First-principles data

formula, system, functional, remark, "E(Ge at site) − E(Ge at mid-film), negative if favorable [eV per Ge]"
a free-standing (001) film of 6 cation layers cut from antipolar orthorhombic (Pbca) Hf0.5Zr0.5O2, "indexed on a 10.0 × 5.2 × 5.1 Å cell, Hf and Zr in alternate planes, bare, doped with 1 Ge for Hf per 53 Å² cell, dopants in the outermost cation layer", one-shot HSE06 on r²SCAN+rVV10 orbitals and geometries, the same calculation in r2SCAN+rVV10 missed its lab check, -1.526